DFT results

Calculations on the Si-Mg pair (Si_Al–Mg_Al) in theta-aluminum(III) oxide (charge state +1, total spin 1/2, Al sites with CN = 4 (avg. Al–O 1.77 Å) and CN = 6 (avg. 1.93 Å), point group ≈ C1) with PBEsol on HSE06 geometries (remark: HSE06, which gave the structure, may spread the hole too far) yield a net spin on all the Al atoms of -0.01 electrons, a net spin on all the Mg atoms of 0.00 electrons, a net spin on all the O atoms of 1.01 electrons and a net spin on all the Si atoms of 0.00 electrons.
Calculations on an O atom (bonded to 3 Ga at 1.84 to 1.92 Å) in glassy Ga2O3 (defect-free quenched configuration #6) with r2SCAN with semicore states (remark: such values missed their lab check; a learned potential made the glass) yield a quadrupole coupling C_Q of ¹⁷O of 5.32 MHz.